Calculated properties

Formula  Space group  System  Method  Remark  Result
gas-phase oxidative addition IrCp + Si2H6 → Ir(SiH3)2Cp  -  -  ωB97X-D3(BJ)  -  product Si-Si distance (bond broken in the reaction) 3.09 angstrom; Si–Si Mayer bond order in the product (cleaved bond) 0.13; Ir-Si distance (shorter new bond in the product) 2.34 Å; Ir-Si Mayer bond order (shorter new bond in the product) 0.96; Ir-Si distance (longer new bond in the product) 2.35 Å; Ir-Si Mayer bond order (longer new bond in the product) 0.95
(EtCp)Ir(CO)2/HI/H2 three-step thermal ALD process for Ir on Ir(111)  -  doses: 10 Pa for 2 s then 100 Pa for 10 s then 100 Pa for 10 s, with 5 s purges  a mean-field microkinetic model on optB88-vdW//rev-vdW-DF2 (worse than guessing on published processes)  this model missed its lab check; the precursor already loosens a ligand as it lands; the model has no sink for the precursor's carbon, so any that stays limits growth; self-limited growth, with solid C favoured; growth that counts as self-limited may still rise with the dose  net growth per cycle (GPC) of Ir at 200 °C 4.8 atoms/nm²
reaction (Cp)* → CHCHCHCHCH* on Si-terminated hexagonal MoSi2(10-11)  -  -  harmonic transition-state theory on rev-vdW-DF2  this method missed its lab check on barriers  log10 of the forward rate coefficient in s⁻¹ at 200 °C 1.5; log10 of the forward rate coefficient in s⁻¹ at 300 °C 3.3; log10 of the forward rate coefficient in s⁻¹ at 400 °C 4.6; common logarithm of the rate constant of the back reaction in s⁻¹ at 300 °C -0.8
AlMe2Cl on the clean (111) surface of palladium  -  adsorbed as the whole molecule, 0.95 per square nanometre  r²SCAN+rVV10  this method missed its lab check; partly dissociated, with a bond stretched by over 18%; counts from the monomer, though the vapour can be largely dimers  ΔE_ads (negative means binding) -2.26 eV
freestanding (110)-oriented HfO2 thin film 8 cation layers thick, cut from the ferroelectric orthorhombic Pca2_1 phase  -  peroxide-type oxygen adsorption on both sides, 1 O per side per 36 Å² cell, polar c-axis  r²SCAN+rVV10  not checked against measurements  Δd_1,2/d_bulk (cation layers counted from the higher-vacuum-level face) -0.7 %; Δd_2,3/d_bulk (cation layers counted from the higher-vacuum-level face) -0.2 %; Δd_3,4/d_bulk (cation layers counted from the higher-vacuum-level face) 1.7 %; Δd_4,5/d_bulk (cation layers counted from the higher-vacuum-level face) -0.2 %; Δd_5,6/d_bulk (cation layers counted from the higher-vacuum-level face) -1.3 %; Δd_6,7/d_bulk (cation layers counted from the higher-vacuum-level face) 4.7 %
Si2N2O  Cmc21  vacancy of N next to a vacancy of Si, charge 0, spin 1/2, about C1 symmetry, nucleus: Si with 1 O at 1.62 Å and 3 N at 1.72 to 1.74 Å, 4.26 Å from the atom with the most spin  r²SCAN on HSE06 geometries  -  atomic spin population (Voronoi partitioning) 0.000 electrons
isolated neutral C–Fe diatomic system  -  CM-frame energies, classical scattering off the repulsive wall of the lowest electronic state found  scalar-relativistic MP2  not checked against measurements; far from CCSD(T), as second order isn't enough  transport cross-section σtr at E = 100 eV 1.74 Å²; transport cross-section σtr at E = 300 eV 1.05 Å²; transport cross-section σtr at E = 1000 eV 0.490 Å²; transport cross-section σtr at E = 3000 eV 0.201 Å²
the first intermediate in the aqueous cleavage of the Si-N bond of Si(NH2)F2-NH2 (a cluster model of silicon nitride) by acid hydrolysis with H3O⁺  -  3 further explicit waters, etchant at 1 mol/L, associative path; at this point: adduct  B3LYP-D4/C-PCM  -  length of the Si–N bond to the leaving group 1.936 angstrom; silicon–oxygen distance in the new bond 1.808 angstrom; angle subtended at the central atom by the added group and the leaving group 176 °